DFT results

According to rev-vdW-DF2, the reaction Rh(hfac)(CO)2* + O* → Rh(hfac)(CO)* + CO2* on Rh(211) precovered with 5.6 O per nm² (1.78 nm² cell, hfac: hexafluoroacetylacetonate) (remark: this method missed its lab check on clean surfaces' barriers; the layer rearranges into a higher form than its reference, and a lower one may exist; the barrier may be too high, as the path starts above the reactants' lowest state; the barrier may be too low, as DFT didn't follow the whole path) has a reaction barrier referenced to the separately adsorbed reactants of 1.58 eV.
According to r2SCAN+rVV10//rev-vdW-DF2, the surface step MoOCl$_{3}$* + Al* → MoOCl$_{2}$* + AlCl* on an Mo(110) slab carrying 14.3 preadsorbed Al atoms per nm² (cell cross-section 1.12 nm^2) (remark: the same calculation in rev-vdW-DF2 missed its lab check on clean surfaces' barriers; it may split as it lands) has a reaction barrier referenced to the separately adsorbed reactants of 0.82 eV.
According to optB88-vdW//rev-vdW-DF2, Ru(acac)3* + H* → Ru(acac)2* + Hacac* on Ru(10$\bar{1}$1) (Hacac: acetylacetone (enol), acac: acetylacetonate) (remark: the same calculation in rev-vdW-DF2 missed its lab check; close to its periodic image, so may depend on the cell's size; the saddle is only one stage's, and another may be higher; the barrier may be far too high, as the path may not begin at the reactant's lowest pose; DFT didn't follow the whole path) has a reaction barrier referenced to the separately adsorbed reactants of 1.42 eV.